Formula & Case & Method & Remark & Magnitude of the vacuum-level step across the film [eV] \\
\hline
substrate-free ZrO2 film 8 cation layers thick, cut parallel to the (100) plane of the tetragonal P42/nmc crystal & Miller indices referred to a 3.6 × 3.6 × 5.2 Å cell, NH substituted for O, 3 per 37 Å² surface cell on each side & LDA on r²SCAN+rVV10 geometries & not checked against measurements; it may have no barrier to the lower form; sensitive to the arrangement of H; only metastable & 0.09 \\
substrate-free HfO2 film 6 cation layers thick, cut parallel to the (110) plane of the tetragonal P42/nmc crystal & indexed with a = 3.6 Å, b = 3.6 Å, c = 5.2 Å, coverage of 1 HF per 26 Å² on each surface & HSE06 on r²SCAN+rVV10 geometries & not checked against measurements; it may have no barrier to the lower form; sensitive to the arrangement of H; only metastable & 0.02 \\